Calculated properties

Crystal, Case, Method, Remark, Result
initially clean Mo(100) after adsorption of 1.3 S atoms per nm², "periodic surface cell, 0.79 nm² in area", r2SCAN+rVV10, "a rebuilt layer, which a real surface needn't reach; from a provisional projection; r2SCAN+rVV10's magnetism here may be an artefact", "mean ICOHP of the intact Mo–Mo back bonds before modification, for surface Mo bonded to 1 S of the added atoms -2.16 eV; back-bond strength as mean ICOHP after modification, intact Mo–Mo bonds of surface Mo bonded to 1 added S -1.83 eV"
surface reaction CH2CHOH_ads → CH2COH_ads + H_ads on single-crystal Rh(111), -, harmonic transition-state theory on rev-vdW-DF2, this method missed its lab check on barriers, "log₁₀ of the forward rate constant kf (s⁻¹) at 200 °C 10.3; log₁₀ of the forward rate constant kf (s⁻¹) at 300 °C 10.9; log₁₀ of the forward rate constant kf (s⁻¹) at 400 °C 11.3; log10 of the reverse rate constant in s⁻¹ at 300 °C, per site at unit coverages 7.1; log10 of the probability of reaction per surface impingement from the gas at 300 °C 0.0"
a-InGaZnO4 model prepared by cooling at 270 K/ps, "In atom (with a share of the trapped electrons; neighbours O at 2.07, 2.20, 2.33 and 2.39 Å; nearest metal In at 2.76 Å; 3.21 Å from the defect) at interstitial H (charge -1; as a hydroxyl; nearest metals In at 2.5 Å, In at 2.5 Å, In at 2.8 Å, Zn at 2.8 Å and In at 3.0 Å)", r2SCAN meta-GGA, "not checked against measurements; a learned potential made the glass; metals trap two of the electrons, and in HSE06 such forms are almost never as stable as charge +1; without the cell's charged background, about 0.2 eV higher per unit of positive charge; with the core hole its sign may differ", In 1s BE shift (initial state only) vs. mean In BE of the defect-free film 0.19 eV; initial-state indium 1s core-electron binding energy minus that of the same atom without the defect -0.30 eV
AlN(0001) with 75% of the surface Al atoms bearing NH2 and 25% bearing NH3, "tricarbonyl(2,3-dimethylbutadiene)ruthenium adsorbed, 1.00 nm² of surface per supercell", transition-state theory on ωB97M-V//r2SCAN+rVV10, not checked against measurements; the polar slab has an unscreened field, Arrhenius desorption activation energy of the intact molecule at 250 °C 0.60 eV; log10 of the rate constant for non-dissociative desorption in s⁻¹ at 150 °C 10.8; log10 of the rate constant for non-dissociative desorption in s⁻¹ at 250 °C 12.2; log10 of the rate constant for non-dissociative desorption in s⁻¹ at 350 °C 13.1